Computed values

r2SCAN run on SnC₁₂Si [R3m] finished: density = 4.543 g/cm³, mean distance to the nearest neighbour = 1.611 Å, lattice constant a = 2.668 Å, lattice constant c = 51.75 Å, mean distance from the C site to its 4 nearest neighbours = 1.687 Å
r2SCAN run on lanthanum copper gold antimonide (La₂CuAu₃Sb₄) [P4̄m2] finished: density = 9.549 g/cm³, mean distance to the nearest neighbour = 2.840 Å, lattice constant a = 4.821 Å, lattice constant c = 10.62 Å, mean distance from the Sb site to its first shell of neighbours = 2.746 Å
r2SCAN run on Ti-Ir-Ni compound Ti₆IrNi [Pm3̄] finished: density = 7.309 g/cm³, mean distance to the nearest neighbour = 2.521 Å, lattice constant a = 4.963 Å, mean distance from the Ni site to its 12 nearest neighbours = 2.764 Å
r2SCAN run on TiN [P-6m2] finished: density = 5.229 g/cm³, mean distance to the nearest neighbour = 2.151 Å, lattice constant a = 2.892 Å, lattice constant c = 2.713 Å, mean distance from the Ti site to its 6 nearest neighbours = 2.151 Å [lab value: TiN (Fm-3m): density 5.43 g/cm³ (theoretical density)]
rev-vdW-DF2 run on tantalum sulfide (TaS₂) [Fmm2] finished: density = 6.936 g/cm³, mean distance to the nearest neighbour = 2.474 Å, lattice constant a = 3.327 Å, lattice constant b = 12.31 Å, lattice constant c = 5.731 Å, mean distance from the Ta site to its 6 nearest neighbours = 2.476 Å [lab value: TaS2 (trigonal): density 7.16 g/cm³ (powder, x-ray diffraction)]
r2SCAN run on Zn2HgO3 [C2/m] finished: density = 9.021 g/cm³, mean distance to the nearest neighbour = 2.149 Å, lattice constant a = 16.05 Å, lattice constant b = 3.063 Å, lattice constant c = 6.000 Å, β of the conventional cell = 108.8 °
rVV10 run on C₆H₆ClNO [P2₁] finished: density = 1.582 g/cm³, mean distance to the nearest neighbour = 1.178 Å, lattice constant a = 3.823 Å, lattice constant b = 8.768 Å, lattice constant c = 8.999 Å, β of the conventional cell = 92.12 °
HSE06 run on BiCa₄S₂Cl [I4/mmm] finished: density = 3.647 g/cm³, mean distance to the nearest neighbour = 2.975 Å, lattice constant a = 5.979 Å, lattice constant c = 11.95 Å, mean distance from the Bi site to its 6 nearest neighbours = 2.999 Å
r2SCAN run on Ta-Cr compound Ta₅Cr₂ [R3̄m] finished: density = 14.80 g/cm³, mean distance to the nearest neighbour = 2.629 Å, lattice constant a = 4.529 Å, lattice constant c = 19.11 Å, mean distance from the Cr site to its 8 nearest neighbours = 2.713 Å
HSE06 run on Cs5AuCl4 [C2/m] finished: density = 3.701 g/cm³, mean distance to the nearest neighbour = 3.515 Å, lattice constant a = 16.71 Å, lattice constant b = 5.019 Å, lattice constant c = 12.35 Å, β of the conventional cell = 119.6 °
PBEsol run on Ta-Mn-In compound TaMn₂In [P4/mmm], AFM stacking of FM (110) layers finished: density = 11.45 g/cm³, mean distance to the nearest neighbour = 2.634 Å
PBEsol run on Mn₂BaPSb [I4mm], AFM stacking of FM (100) layers finished: density = 6.077 g/cm³, mean distance to the nearest neighbour = 2.595 Å
r2SCAN run on HfZrSi2O8 [Pm] finished: density = 5.876 g/cm³, mean distance to the nearest neighbour = 1.733 Å, lattice constant a = 5.357 Å, lattice constant b = 3.582 Å, lattice constant c = 6.826 Å, β of the conventional cell = 101.7 °
PBEsol run on CsSbTe₂ [R3m] finished: density = 5.538 g/cm³, mean distance to the nearest neighbour = 3.248 Å, lattice constant a = 4.474 Å, lattice constant c = 26.46 Å, mean distance from the Cs site to its 6 nearest neighbours = 3.758 Å
r2SCAN run on CSi5 [C222] finished: density = 2.582 g/cm³, mean distance to the nearest neighbour = 2.101 Å, lattice constant a = 5.060 Å, lattice constant b = 15.15 Å, lattice constant c = 5.117 Å, mean distance from the C site to its 4 nearest neighbours = 1.997 Å
r2SCAN run on Ga₃In₃N₂As₄ [P3m1] finished: density = 5.791 g/cm³, mean distance to the nearest neighbour = 2.299 Å, lattice constant a = 3.899 Å, lattice constant c = 19.19 Å, mean distance from the N site to its 4 nearest neighbours = 2.251 Å